{"formula": "Mn3Ir", "sg": "Pm-3m", "xc": "PBEsol", "density of states within about 0.2 eV of the Fermi level [states/eV per atom]": 1.412, "mean Fermi velocity [10⁵ m/s]": 3.328, "spin polarisation near the Fermi level [%]": 7.49, "largest spin moment on one atom [μB]": 0.278, "experiment": "ordered moment = 2.6 μB (L12 (AuCu3 type), for Mn)"}